Calculated properties

Compound  Case  Theory  Remark  Integrated IR absorption intensity per cell, polarised along the surface normal [km/mol]
clean Si(001)-2×1  band of the bend of SiH bonded to C and two Si (mixed with the skeletal bend at C bonded to four Si; C-Si stretch of SiH bonded to C and two Cl; the higher in wavenumber of 2 such; one mode per cell) at the reacting site after the step SiH2Cl2(g) → SiHCl2* + H* (at the two atoms of one dimer (bare Si and bare C)), 2.4 nm² cell  r2SCAN+rVV10  not checked against measurements; this method's intensities are noisy on Si and Ge, and weak ones by twofold or more; the product may have lower forms  3.4
β-Si3N4(0001) with 6.0 NH2 and 6.0 NH per nm²  band of the symmetric N-H stretch of NH2 bonded to Hf and Si (one mode per cell) at the reacting site after the step N-H* + Hf(NMe2)4 → N-Hf(NMe2)3* + HNMe2, 1.5 nm² cell  GGA-PBEsol  not checked against measurements; the product may have lower forms  0.0
amorphous SiO<sub>2</sub> with a surface OH density of 4.1 nm⁻²  band of the antisymmetric deformation of CH3 bonded to Si (4 modes per cell) at the reacting site before the step O-H* + O-SiMe2(NMe2)* → (O)2SiMe2* + HNMe2 (earlier: SiMe2(NMe2)2 binds at O-H and loses NMe2 as HNMe2), supercell cross-section 1.5 nm²  rev-vdW-DF2  not checked against measurements; one small patch, and a learned potential made the glass  9.0
AlN(10-10) with NH<sub>2</sub> and H coadsorbed one per site on all first-layer Al and N atoms respectively  band of the N-H stretch of weakly hydrogen-bonded NH bonded to three Al (2 modes per cell) at the reacting site before the step N-H* + HfCl4 → N-HfCl3* + HCl, supercell cross-section 0.9 nm²  rev-vdW-DF2  not checked against measurements  36
amorphous Al<sub>2</sub>O<sub>3</sub> with a surface OH density of 7.2 nm⁻²  band of the Al-O stretch of OH bonded to Al (mixed with the bend of OH bonded to Al; motion of the slab's own bonds; the 2nd highest in wavenumber of 3 such; one mode per cell), supercell cross-section 1.1 nm²  GGA-PBEsol  not checked against measurements; one small patch, and a learned potential made the glass  0.6